Q: What does r2SCAN give for an O atom (bonded to 3 Ga; 3.44 Å from the defect) at an O vacancy holding two H (charge 0; as two H on metals; the missing O was bonded to 3 Ga; nearest metals Ga at 1.7 Å, Ga at 2.1 Å, Ga at 2.9 Å, Ga at 3.2 Å and Ga at 3.5 Å) in amorphous Ga2O3 (remark: not checked against measurements; a learned potential made the glass; with the core hole its sign may differ)?
A: The initial-state O 1s binding energy relative to the average for oxygen in the defect-free film is 0.53 eV and the O 1s BE shift (initial state only, same atom, defective minus pristine) is 0.13 eV.

Task: estimate the r2SCAN result for an O atom (bonded to 2 In and 2 Zn; 2.79 Å from the defect) at an O vacancy holding one H (charge +1; as H on metal; the missing O was bonded to 1 In and 2 Ga; nearest metals Ga at 1.8 Å, In at 2.3 Å, Zn at 2.8 Å, Zn at 2.8 Å and Zn at 3.1 Å) in amorphous phase of In-Ga-Zn-O with 1:2:1 cation stoichiometry (remark: not checked against measurements; a learned potential made the glass; without the cell's charged background, about 0.2 eV higher per unit of positive charge; with the core hole its sign may differ).
Answer: initial-state O 1s binding energy relative to the average for oxygen in the defect-free film -0.02 eV and O 1s BE shift (initial state only, same atom, defective minus pristine) 0.07 eV

Q: What does r2SCAN give for an O atom (bonded to 3 In and 1 Zn; 2.64 Å from the defect) at an O vacancy with one H 2.5 Å away (charge -1; as H on metal; the missing O was bonded to 2 In and 1 Ga; the metals nearest to the vacant site are In at 1.4 Å, Ga at 1.6 Å, In at 2.2 Å, In at 3.2 Å and In at 3.5 Å) in amorphous phase of In-Ga-Zn-O with 10:1:1 cation stoichiometry (remark: not checked against measurements; a learned potential made the glass; metals trap two of the electrons, and in HSE06 such forms are almost never as stable as charge +1; without the cell's charged background, about 0.2 eV higher per unit of positive charge; with the core hole its sign may differ)?
A: The initial-state O 1s binding energy relative to the average for oxygen in the defect-free film is 0.37 eV and the O 1s BE shift (initial state only, same atom, defective minus pristine) is -0.13 eV.

Q: What does r2SCAN give for an O atom (bonded to 2 In, 1 Ga and 1 Zn; 2.74 Å from the defect) at interstitial H (charge -1; as a hydroxyl; nearest metals Ga at 2.5 Å, In at 2.6 Å, In at 2.7 Å, Zn at 2.8 Å and In at 2.8 Å) in amorphous phase of In-Ga-Zn-O with 3:1:1 cation stoichiometry (remark: not checked against measurements; a learned potential made the glass; it may ionize in a larger cell; metals trap two of the electrons, and in HSE06 such forms are almost never as stable as charge +1; without the cell's charged background, about 0.2 eV higher per unit of positive charge; with the core hole its sign may differ)?
A: The initial-state O 1s binding energy relative to the average for oxygen in the defect-free film is 0.15 eV and the O 1s BE shift (initial state only, same atom, defective minus pristine) is -0.52 eV.

Q: What does r2SCAN give for an O atom (bonded to 1 In and 2 Ga; 3.99 Å from the defect) at interstitial H (charge -1; as a hydroxyl; nearest metals Ga at 2.6 Å, Ga at 2.7 Å, In at 2.9 Å, Ga at 3.0 Å and Ga at 3.4 Å) in amorphous form of InGaZnO₄ (remark: not checked against measurements; a learned potential made the glass; metals trap two of the electrons, and in HSE06 such forms are almost never as stable as charge +1; includes a lasting rearrangement of the glass; without the cell's charged background, about 0.2 eV higher per unit of positive charge; with the core hole its sign may differ)?
A: The initial-state O 1s binding energy relative to the average for oxygen in the defect-free film is 0.26 eV and the O 1s BE shift (initial state only, same atom, defective minus pristine) is -0.04 eV.

Task: estimate the r2SCAN result for an O atom (bonded to 1 Ga and 3 Zn; 3.55 Å from the defect) at an O vacancy holding two H (charge +2; as one H on metal and a hydroxyl; the missing O was bonded to 4 Zn; nearest metals Zn at 1.8 Å, Zn at 2.1 Å, Zn at 2.7 Å, Zn at 2.9 Å and Ga at 3.5 Å) in amorphous phase of In-Ga-Zn-O with 1:3:6 cation stoichiometry (remark: not checked against measurements; a learned potential made the glass; without the cell's charged background, about 0.2 eV higher per unit of positive charge; with the core hole its sign may differ).
Answer: initial-state O 1s binding energy relative to the average for oxygen in the defect-free film 0.57 eV and O 1s BE shift (initial state only, same atom, defective minus pristine) -0.17 eV

Task: estimate the r2SCAN result for an O atom (neighbours Zn at 1.88 Å (which has 4 O), Zn at 1.88 Å (4 O), Zn at 1.94 Å (4 O); 3.63 Å from the defect) at an O vacancy with one H 4.8 Å away (charge -1; as H on metal; the missing O was bonded to 1 In and 2 Zn; the metals nearest to the vacant site are In at 1.4 Å, Zn at 2.0 Å, Zn at 2.5 Å, Zn at 3.1 Å and Zn at 3.3 Å) in amorphous phase of In-Ga-Zn-O with 1:1:2 cation stoichiometry (remark: not checked against measurements; a learned potential made the glass; metals trap two of the electrons, and in HSE06 such forms are almost never as stable as charge +1; without the cell's charged background, about 0.2 eV higher per unit of positive charge; with the core hole its sign may differ).
Answer: initial-state O 1s binding energy relative to the average for oxygen in the defect-free film -0.88 eV and O 1s BE shift (initial state only, same atom, defective minus pristine) -0.76 eV

Q: What does r2SCAN give for an O atom (bonded to 3 Ga; 3.25 Å from the defect) at an O vacancy holding one H (charge -1; as H on metal; the missing O was bonded to 2 Ga and 1 Zn; nearest metals Ga at 1.9 Å, Zn at 2.1 Å, Ga at 2.6 Å, Zn at 3.0 Å and Zn at 3.1 Å) in amorphous Ga-Zn oxide (Ga:Zn = 1:1) (remark: not checked against measurements; a learned potential made the glass; metals trap two of the electrons; without the cell's charged background, about 0.2 eV higher per unit of positive charge; with the core hole its sign may differ)?
A: The initial-state O 1s binding energy relative to the average for oxygen in the defect-free film is 0.25 eV and the O 1s BE shift (initial state only, same atom, defective minus pristine) is -0.25 eV.